Crystal & Symmetry & Theory & Result \\
\hline
ZrRhGa5 & P4/mmm & r2SCAN & EFG tensor eigenvalue Vzz for Zr -3.97 ×10²¹ V/m²; EFG asymmetry (Zr) 0.00; Zr quadrupolar coupling magnitude 16.9 MHz; highest-frequency Zr NQR line 5.07 MHz; EFG tensor eigenvalue Vzz for Rh 0.39 ×10²¹ V/m²; EFG asymmetry (Rh) 0.00 \\
C₁₆H₂₈N₆O₁₈P₄Zn₂ & P1̄ & r²SCAN+rVV10 & bulk modulus B 30 GPa \\
Ba-Au-Zn compound BaAuZn & P6₃/mmc & r2SCAN & ħω_p 4.83 eV; root-mean-square Fermi velocity 6.26 ×10⁵ m/s; ρ0λ product 14.5 ×10⁻¹⁶ Ω m²; smallest intraband plasma frequency 4.14 eV; maximum Drude plasma frequency 5.14 eV; resistivity–mean free path product along the best axis 14.1 ×10⁻¹⁶ Ω m² \\
La-Ni-Al compound LaNi₄Al & Cmmm & r2SCAN & La 5d PDOS at EF (states/eV/La atom) 0.33; La 4f PDOS at EF (states/eV/La atom) 0.037; Ni 3d PDOS at EF (states/eV/Ni atom) 0.33; Al 3p PDOS at EF (states/eV/Al atom) 0.25 \\